Computed values

Compound & Symmetry & Case & Functional & Result & measured \\
\hline
BaMg₂(PO₄)₂ & P2₁/c, no. 14 & - & DFT-r2SCAN & crystal density 3.21 g/cm^3; energy relative to competing phases 22 meV per atom; cohesive energy Ec 5.63 eV atom⁻¹ & - \\
LiBe3AlS5 & Pna21 & - & DFT-r2SCAN & crystal density 2.25 g/cm^3; energy relative to competing phases 44 meV per atom; cohesive energy Ec 4.41 eV atom⁻¹ & - \\
KInCl & P4/nmm, no. 129 & - & r2SCAN+rVV10 & crystal density 3.35 g/cm^3; energy relative to competing phases 233 meV per atom; cohesive energy Ec 2.92 eV atom⁻¹; DOS(EF) 0.26 per eV per atom & - \\
Ca₂RhH₅ & I4mm, no. 107 & - & DFT-r2SCAN & crystal density 3.35 g/cm^3; energy relative to competing phases -10 meV per atom; cohesive energy Ec 3.34 eV atom⁻¹ & Ca2RhH5 (fluorite-type metal lattice, Fm-3m): density = 3.4 g/cm³ \\
CsIr2P2 & I4/mmm & - & DFT-r2SCAN & crystal density 8.55 g/cm^3; energy relative to competing phases -123 meV per atom; cohesive energy Ec 5.11 eV atom⁻¹; DOS(EF) 0.22 per eV per atom & - \\
KNa₂(BF₄)F₂ & I4̄m2, no. 119 & - & r2SCAN+rVV10 & crystal density 2.60 g/cm^3; energy relative to competing phases 112 meV per atom; cohesive energy Ec 4.53 eV atom⁻¹ & - \\
Ba₂AuHgSb₂ & P6̄m2, no. 187 & - & r2SCAN+rVV10 & crystal density 7.93 g/cm^3; cohesive energy Ec 3.33 eV atom⁻¹; DOS(EF) 0.829 per eV per atom & - \\
cubic aluminum antimonide & - & no spin & DFT-r2SCAN & crystal density 4.19 g/cm^3; cohesive energy Ec 3.33 eV atom⁻¹ & AlSb (ZnS type, F-43m): cohesive energy = 160 kcal/mol (atomization enthalpy at 298 K, thermochemical cycle); AlSb (cubic, F-43m): density = 4.26 g/cm³ (298 K) \\
NbAlB₄ & P6/mmm, no. 191 & - & DFT-r2SCAN & crystal density 5.10 g/cm^3; cohesive energy Ec 6.21 eV atom⁻¹; DOS(EF) 0.12 per eV per atom & - \\
YRhH₃ & Pm3̄m, no. 221 & - & DFT-PBE & crystal density 6.59 g/cm^3; energy relative to competing phases -70 meV per atom; cohesive energy Ec 3.91 eV atom⁻¹; DOS(EF) 0.33 per eV per atom & - \\
LiMnAs & P4/nmm, no. 129 & - & r2SCAN+rVV10 & crystal density 4.23 g/cm^3; cohesive energy Ec 3.41 eV atom⁻¹ & density = 4.02 g/cm³ (LiMnP type, measured density) \\
CsAgO & I4/mmm, no. 139 & - & r2SCAN+rVV10 & crystal density 5.42 g/cm^3; energy relative to competing phases -45 meV per atom; cohesive energy Ec 3.15 eV atom⁻¹ & CsAgO (KAgO type, I-4): density = 5.1 g/cm³ (directly measured density) \\
PbSnCl₂ & R3̄m, no. 166 & - & r2SCAN+rVV10 & crystal density 3.93 g/cm^3; energy relative to competing phases 518 meV per atom; cohesive energy Ec 2.88 eV atom⁻¹; DOS(EF) 0.07 per eV per atom & - \\
LiZnP (lithium zinc phosphide) & P6₃mc, no. 186 & - & DFT-r2SCAN & crystal density 3.82 g/cm^3; energy relative to competing phases 42 meV per atom; cohesive energy Ec 2.76 eV atom⁻¹ & - \\
yavapaiite-type BaSn(PO₄)₂ & - & - & r2SCAN+rVV10 & crystal density 4.44 g/cm^3; energy relative to competing phases -32 meV per atom; cohesive energy Ec 5.61 eV atom⁻¹ & density = 4.369 g/cm³ (single crystal, 298 K, X-ray density, single-crystal X-ray diffraction) \\
CaFeZnAs₂ & P2₁/c, no. 14 & - & DFT-r2SCAN & crystal density 5.10 g/cm^3; cohesive energy Ec 3.45 eV atom⁻¹ & - \\
SrAlGe & P6̄m2, no. 187 & - & DFT-r2SCAN & crystal density 4.07 g/cm^3; cohesive energy Ec 3.64 eV atom⁻¹; DOS(EF) 0.393 per eV per atom & - \\
Zr2N2ICl & Pmm2 & - & r2SCAN+rVV10 & crystal density 4.69 g/cm^3; energy relative to competing phases 40 meV per atom; cohesive energy Ec 5.94 eV atom⁻¹ & - \\
PbGaO(BO₃) & Pnma, no. 62 & - & DFT-r2SCAN & crystal density 6.79 g/cm^3; energy relative to competing phases -26 meV per atom; cohesive energy Ec 5.41 eV atom⁻¹ & - \\
Ba₄Bi₄I₃ & I4/mmm, no. 139 & - & optB86b-vdW & crystal density 6.75 g/cm^3; DOS(EF) 0.328 per eV per atom & - \\
Pd₂BeAl & Fm3̄m, no. 225 & - & DFT-PBEsol & crystal density 8.16 g/cm^3; DOS(EF) 0.37 per eV per atom & - \\
CeCo₆Ni₆B₆ & R3̄m, no. 166 & - & DFT-r2SCAN & crystal density 7.96 g/cm^3; energy relative to competing phases 18 meV per atom; cohesive energy Ec 5.43 eV atom⁻¹; DOS(EF) 0.79 per eV per atom & - \\
Pb₃TiO₆ & P4bm, no. 100 & - & DFT-r2SCAN & crystal density 8.53 g/cm^3; energy relative to competing phases 40 meV per atom; cohesive energy Ec 4.80 eV atom⁻¹ & - \\
Sn₃SeS₂ & P3₁, no. 144 & - & DFT-r2SCAN & crystal density 5.23 g/cm^3; energy relative to competing phases 76 meV per atom; cohesive energy Ec 3.44 eV atom⁻¹ & - \\